Within r²SCAN+rVV10 with HSE06 band edges, a film of Cs2PtCl6(110) [Fm-3m] on CuGaS2(110) [I-42d] is found to have a valence offset (film less substrate) of -2.09 eV and a conduction offset (film less substrate) of -1.12 eV.